[transition-state theory on rev-vdW-DF2//r²SCAN+rVV10] pristine Mo(110), reaction Mo(PhEt)2 → C16H19Mo* + H* (by C-H scission; Mo(PhEt)2 = bis(ethylbenzene)molybdenum) at a full inhibitor layer of butanal (bound by butanal → C4H7O* + ½ H2; 5.9 per nm²), supercell area 1.54 nm², p_gas = 10 Pa (remark: not checked against measurements; an unconfirmed saddle; with estimated vibrations): Arrhenius activation energy of the reaction from the adsorbed state (250 °C) = 2.83 eV, log10 of the rate constant of the reaction from the adsorbed state in s⁻¹ (250 °C) = -14.8, log10 of the reverse rate constant in s⁻¹ (250 °C) = 8.2, log10 of the reaction probability per collision (250 °C) = -28.8
[ωB97M-V//ωB97X-D3(BJ)] the gas-phase dissociative electron attachment e⁻ + TaF → Ta⁻ + F (remark: not checked against measurements; includes a large, rough spin-orbit shift; an atom's spin-orbit lowering may be too small): thermochemical threshold energy at 0 K = 6.13 eV
[binary-encounter-Bethe (BEB) theory on Hartree-Fock orbitals with an ωB97M-V threshold] gaseous SF2Cl, name: chlorodifluorosulfur (remark: not checked against measurements): electron energy at the peak of the ionization cross section = 90 eV
[transition-state theory on rev-vdW-DF2//r²SCAN+rVV10] amorphous Al2O3 film surface with an areal OH density of 7.2/nm², reaction O-H* + Hf(NMe2)4 → O-Hf(NMe2)3* + HNMe2 (Hf(NMe2)4 = tetrakis(dimethylamido)hafnium) at a full inhibitor layer of acetic acid (bound by AcOH + OH* → C2H3O2* + H2O; 5.4 per nm²), less one molecule per cell,, supercell area 1.11 nm², p_gas = 10 Pa (remark: not checked against measurements; from a constrained structure, not a true saddle; one patch of a glass that a learned potential made; the reference layer relaxed to a lower form; the slab has a lower form; with estimated vibrations): log10 of the rate constant of the reaction from the adsorbed state in s⁻¹ (250 °C) = -10.8
[PBE0-D3(BJ)] the gas-phase reaction Ge(dmap)2 + H2O → Ge(OH)(dmap) + Hdmap, dmap: 1-dimethylamino-2-propoxo: magnitude of the transition state's imaginary frequency = 872 cm-1, O-H distance in the transition state (breaking bond) = 1.279 Å, Ge-O distance in the transition state (breaking bond) = 2.119 Å, O-H distance in the transition state (forming bond) = 1.149 Å, Ge-O distance in the transition state (forming bond) = 1.972 Å
[CCSD(T)//ωB97X-D3(BJ)] reaction SnF4(g) + e⁻ → SnF3(g) + F⁻(g) (remark: not checked against measurements): thermochemical threshold energy at 0 K = 1.33 eV
[r²SCAN+rVV10] non-crystalline Nb2O5, reaction Nb-O + H2O → Nb-OH + H-O of one molecule with one Nb-O bond, one site selected for a low-lying transition state and product, d(Nb–O) = 1.86 Å, ∠Nb–O–Nb = 110°, attacked Nb with 5 O neighbors, leaving O with 2 Nb (remark: this method missed its lab check on reaction energies; a learned potential made the glass; other bonds change too; the search is unsure in glasses with a metal; the attacked bond doesn't fully break; counted from a lower form of the glass): reaction energy (from the free gas and the empty glass, negative if favourable) = -1.40 eV
[transition-state theory on HSE06-D3(BJ)//r²SCAN+rVV10] amorphous Ta2O5 with 4.7 OH per nm², carrying the product of O-H* + MoF6 → O-MoF5* + HF, H2 adsorbed, 1.27 nm² cell, gas at 10 Pa (remark: not checked against measurements; one patch of a glass that a learned potential made; the precursor's own reaction is doubtful; the slab has a lower form): log10 of the equilibrium fractional coverage by the intact molecule, ignoring reactions (250 °C) = -7.5
[r²SCAN ΔSCF on r²SCAN+rVV10 geometries] adsorbate-free CoSi2(111) cut to expose an intact Si-Co-Si sandwich layer, Cl atom (in Cl3Ta; bonded to Ta, and to Co and Si of the surface) of reacted TaCl5 (split into Cl3Ta (on Co and Si), Cl (on Si) and Cl (on Co and Si)), at a coverage of 0.91/nm² (remark: its lab check passed, but had no case like this; other products may be lower): core-level Cl 2p3/2 binding energy (from the Fermi level, calibrated to one measured line) = 199.37 eV
[HISS] Si(110)/SiO2 interface, Si dangling bond (backed by three Si, a centre of the Pb family) near the interface, 0.7 Å into the Si from interface 2, total charge 0, reaction: Si• + H2O → Si-OH + H (remark: one path at one site in one model; the bonds that change differ from those named; the released atom ends up bonded, not free; the products have a lower arrangement; not checked against measurements): energy of the final state relative to the neutral dangling bond alone and H2O in the gas = 0.75 eV
[PBEsol on rescaled r²SCAN geometries] AlMo3 [No. 223], unsupported nanowire of diameter 0.42 nm with its axis along [111], made, 8 atoms per unit cell, composition Al2Mo6, T = 300 K, transport along the wire axis (remark: not checked against measurements; partly reconstructed from the ideal cut; functionals differ widely on its moments; its moments gain little, and may vanish with more k-points; very sensitive to the Fermi level): ballistic conductance = 0.618 G₀, ballistic conductance per cross-sectional area = 0.343 ×10¹⁵ S/m², ratio to the bulk's ballistic conductance per area = 0.690, ratio to the bulk's conductivity (at the same constant relaxation time) = 0.246, share of the ballistic conductance in the better-conducting spin channel = 80 %
[PBEsol ΔSCF on r²SCAN geometries] amorphous Al2O3 between W(110) electrodes with 6.2 more O per nm², O atom (bonded to 3 Al at 1.85 to 2.10 Å and 1 W at 2.11 Å; 2.1 Å into the amorphous Al2O3 from the electrode's outer plane) in a stack (remark: atoms' shifts narrowly missed their lab check; one small model of the interface; the stack has a lower, rebuilt form; the oxide's binding energies are probably too high): core-level O 1s binding energy (from the Fermi level, calibrated to one measured line) = 531.27 eV
[ωB97M-V/SMD//B3LYP-D4 with no outer waters] [Mn(C2H3O2)(H2O)4]⁺ cation in water, distorted octahedral, sextet, ligand bound by 2 carboxyl O; ligand, in any protonation state: acetate: HOMO energy = -9.389 eV, LUMO energy (may be a diffuse state) = 0.424 eV, continuum solvation energy = -366.1 kJ/mol, dipole moment (about the center of mass) = 14.68 D
[PBEsol + Boltzmann transport] Co2YB2 [No. 139] (remark: the same calculation in r2SCAN missed its lab check): phonon-limited resistivity at 373 K (along a) = 19.0 μΩ cm, phonon-limited resistivity at 373 K (along c) = 10.9 μΩ cm, phonon-limited resistivity at 373 K (averaged over directions) = 15.2 μΩ cm
[r2SCAN meta-GGA] N DB with two Si back bonds near the Si3N4/(111) Si interface, a-Si3N4 side of interface 1, d = 0.8 Å (remark: one site in one model; shallow levels aren't counted): stable charge with the Fermi level at the VBM of Si = 0.00 e, stable charge with the Fermi level at the CBM of Si = -1 e
[r²SCAN+rVV10] initially bare amorphous InGaZnO4, after replacing 1.7 O per nm² by 2 F each, 1.16 nm² cell (remark: one patch of a glass that a learned potential made): highest occupied level of the slab (relative to vacuum) = -7.38 eV, lowest unoccupied level of the slab (relative to vacuum) = -5.46 eV
[r²SCAN+rVV10] pristine Cu(111), reaction RuO4 → RuO3* + O* at a full inhibitor layer of 3-hexyne (bound by hexyne → C6H9* + ½ H2; 2.7 per nm²), less one molecule per cell,, A = 1.48 nm² per cell: Bader charge of the reacting Ru atom at the transition state = 1.42 e, Bader charge of the reacting O atom at the transition state = -1.05 e
[r²SCAN+rVV10] a free-standing (001) film of 2 cation layers cut from polar orthorhombic (Pca21) HfO2, polar axis c, with 1 × (OH⁻ added on the positive face and H⁺ added on the negative face) per 26 Å² cell (remark: not checked against measurements): spacing between cation layers 1 and 2 (counted from the polarization's positive face) = 2.363 Å
[harmonic transition-state theory on optB88-vdW//rev-vdW-DF2] the reaction NH2* + O* → NH* + OH* on Al/Rh-terminated RhAl(110) (remark: the same calculation in rev-vdW-DF2 missed its lab check on barriers): log10 of the forward rate constant in s⁻¹ (200 °C, per site at unit coverages) = 1.2, log10 of the forward rate constant in s⁻¹ (300 °C, per site at unit coverages) = 3.2, log10 of the forward rate constant in s⁻¹ (400 °C, per site at unit coverages) = 4.6, log10 of the backward rate constant in s⁻¹ (300 °C, per site at unit coverages) = 3.9
[r²SCAN+rVV10] Si0.5Ge0.5(100)-(2×1) with its dimer atoms each bearing one H, etch step (*Ge)(*GeH)(*Si)SiH + HF(g) + HF(g) → (*Ge)(*GeH)(*Si)SiF + HF(g) + H2(g) (HF replacing H, with a second HF as the proton's relay), four-coordinate silicon site, initial bond distances 1.49 Å to hydrogen, 2.36 Å to silicon, 2.40 and 2.45 Å to germanium, 1.22 nm² cell (remark: one random arrangement of the alloy): Si-F distance at the transition state (a bond that the reaction forms) = 2.02 Å, F-H distance at the transition state (a bond that the reaction forms) = 1.11 Å, H-H distance at the transition state (a bond that the reaction forms) = 0.92 Å, F-H distance at the transition state (a bond that the reaction breaks, shorter of two) = 1.18 Å, F-H distance at the transition state (a bond that the reaction breaks, longer of two) = 1.27 Å, Si-H distance at the transition state (a bond that the reaction breaks) = 1.69 Å
[r²SCAN+rVV10] gaseous chlorodimethylindium (InMe2Cl), C atom (bonded to 3 H and In; one of 2 alike), isolated gas-phase molecule: bond length C-H = 1.09 Å, bond length C-In = 2.14 Å
[harmonic transition-state theory on optB88-vdW//rev-vdW-DF2] the reaction Si2H6* → 2 SiH3* on Ru(0001) precovered with 5.9 O per nm², 1.02 nm² cell (remark: the same calculation in rev-vdW-DF2 missed its lab check on clean surfaces' barriers; an adsorbate has partly split; it may split as it lands): log10 of the forward rate constant in s⁻¹ (200 °C) = 7.3, log10 of the forward rate constant in s⁻¹ (300 °C) = 8.3, log10 of the forward rate constant in s⁻¹ (400 °C) = 9.0
[r²SCAN+rVV10] beryllium- and tin-codoped wurtzite AlN, with 8.33% and 8.33% of cation sites occupied, respectively, no applied stress, one SQS realization with cell contents Al40Be4Sn4N48: static permittivity perpendicular to c (at fixed strain) = 8.58, static permittivity along c (at fixed strain) = 10.32
[RPBE on rescaled r²SCAN geometries] iridium (Ir) [No. 225], bound vacancy–nitrogen pair, N coordinated by 3 Ir, vacancy formation energy included, N from NH3 releasing H2 (remark: not checked against measurements): solution energy (without zero-point energy) = 4.67 eV, solution energy (with zero-point energy from r2SCAN) = 4.26 eV
[r²SCAN+rVV10] O-deficient, Y-doped monoclinic HfO2 (P21/c), 6.25% of cation sites holding Y and 1.56% of O sites empty for charge neutrality, polar-phase (001) in-plane lattice, ε_∥ = -1%, this phase in its lowest-energy epitaxial orientation, single quasirandom Hf30Y2O63 supercell: monoclinic angle = 98.3 degrees, volume per cation site = 33.96 Å³, mean in-plane stress (positive if tensile) = -5.3 GPa
[r²SCAN+rVV10] w-Ga0.75Sc0.25N:In with In at 2.08% of cation sites, no applied stress, one SQS realization with cell contents Ga35Sc12InN48: effective coordination number of N = 3.9, mean bond length of N = 1.982 Å
[HSE06 hybrid DFT] PdTiGe [No. 62], r²SCAN geometry, b < a < c setting (remark: its Fermi surface is small, so slight doping could change this greatly; this method found a gap on its coarse mesh, which may be false): ballistic conductance per area (across the (111) plane) = 0.0350 ×10¹⁵ S/m²
[r²SCAN+rVV10] otherwise hydrogen-covered silicon (110) face, band of the bend of GeH bonded to Si (one mode per cell) at the reacting site after the step GeH3* → GeH* + H2(g) (at two bonded surface atoms (Si-GeH3 and Si-H)), in-plane cell area of 1.3 nm² (remark: the product may have lower forms): harmonic wavenumber = 542 cm-1, harmonic wavenumber with D in place of H = 414 cm-1
[r²SCAN+rVV10 on rev-vdW-DF2 geometries] clean monoclinic WO3(001), ordered monolayer of the phosphonic acid C10H6F17O3P (R-PO(OH)2 → RPO3H* + H*, R = 1H,1H,2H,2H-perfluorodecyl, H* on a surface anion), 3.69 molecules/nm², 2 per cell (remark: this kind of calculation missed its lab check; such changes were mostly too negative; protons moved, so the layer isn't quite the equation's product): change in work function on coating (the step in the vacuum level, with no band bending) = -0.15 eV
[ωB97X-D3(BJ)] gaseous Ag(C2H4)⁻, singlet, in loosely held pieces, anion of: (ethylene)silver: shortest Ag-C distance = 4.124 Å
[rev-vdW-DF2//r²SCAN+rVV10] bare TiN(100), reaction MoCl5 → MoCl5* (between the inhibitors) at a full inhibitor layer of methanethiol (bound by MeSH → CH3S* + ½ H2; 6.2 per nm²), less one molecule per cell,, 1.78 nm² cell (remark: not checked against measurements; the top may be a constrained point on the way into the layer): transition-state energy (relative to the separated reactants) = -0.98 eV
[r²SCAN on r²SCAN+rVV10 geometries] am-SiO2 with a surface OH concentration of 4.1 per nm², reacted AlHMe2 (split into C2H6Al (on O) and H (on Si)), at a coverage of 0.69/nm² (remark: one small patch, and a learned potential made the glass; the surface is metastable, as it has a lower form; other products may be lower): shift of the vacuum level by the adsorbate (relative to the adsorbate-free surface) = -0.12 eV